Calculated properties

Sc6SnSi2Te3 (space group C2/m) by rev-vdW-DF2 (remark: doubtful: it includes the strain energy of another functional's geometry) → formation energy referenced to the R3̄m phases of Sc₂SiTe and Sc₂SnTe 6.615 meV atom⁻¹